Computed values

compound & space group & system & theory & remark & result \\
\hline
RbSc5Se8 & C2/m & - & PBEsol & - & harmonic mean of the directional hole effective masses 0.317 m0 \\
Mg$_{2}$MnI$_{6}$ & - & neutral point defect V$_{\mathrm{I}}$ in a sheet, supercell size: 36 atoms & HISS & doubtful: the cells may be in different spin or electronic states, so their differences needn't come from the stated change & computed maximum gap around the Fermi energy 2.435 eV \\
Pd$_{3}$Ag$_{2}$Sn & Cmmm & - & PBEsol & without LO-TO splitting & highest phonon wavenumber at q = 0 (without LO–TO splitting) 197 cm⁻¹ \\
RhCu$_{5}$ & R32 & neutral point defect V$_{\mathrm{Rh}}$, copper-rich, 24 atoms/cell & HSE06 & doubtful: it includes the strain energy of another functional's geometry & formation energy E$_{f}$ 0.91 eV \\
CuAgSnS2Se & P21 & - & PET-OMAD-S (machine-learned potential) & - & bulk modulus B 62 GPa \\
La4AgIn & P4/mmm & - & r²SCAN & - & DOS near E$_{F}$ (about ±0.2 eV) 1.169 states/eV per atom \\
potassium hexafluorouranate(IV) & P$\bar{6}$2m & (10$\bar{1}$0) surface plane, 5.7 Å thick film & HSE06 & - & net magnetization 0.22 μB per atom \\
SrAu2SiSe4 & I222 & (100) surface, 6.6 Å film & HSE06 & - & CBM depth below vacuum 2.91 eV \\
KAlTi2O6 & C2/c & - & PBEsol & - & formation enthalpy -2.95 eV/atom \\
Li$_{2}$TlMnBr$_{6}$ & P$\bar{1}$ & neutral point defect V$_{\mathrm{Br}}$ (site 3 of 3), supercell size: 30 atoms & PBEsol+DMFT & - & largest paramagnetic-state d-shell local moment at long times 4.834 Bohr magnetons; largest equal-time local magnetic moment of any d shell 4.850 Bohr magnetons \\
α-Zr$_{2}$N$_{2}$S & - & point defect C$_{\mathrm{N}}$, 1-in-12 replacement & r²SCAN & - & energy of substitution 4.09 eV \\
YScSb & P4/nmm & (100) surface plane, 4.3 Å thick film & r2SCAN+SOC & - & E$_{surf}$ 1.21 J m-2 \\
Li4S3OH4 & Pm & - & r²SCAN & - & harmonic mean of the directional hole effective masses 0.948 m0 \\
Pb3SnSe2Te2 & R3m & neutral Te vacancy (next to 6 Pb), 32-atom cell, from the pure elements & r²SCAN & - & formation energy E$_{f}$ 2.27 eV \\
Mg$_{3}$Zn$_{5}$S$_{5}$Se$_{3}$ & Pm & point defect As$_{\mathrm{Se}}$ (site 3 of 3), 1-in-6 replacement & HSE06 & - & computed HOMO-LUMO energy gap ΔE$_{HL}$ 0.000 eV \\
MoVSe$_{2}$Te$_{2}$ & Pm & atomically thin sheet, 1L nanosheet & r²SCAN & - & net magnetization 0.16 μB per atom \\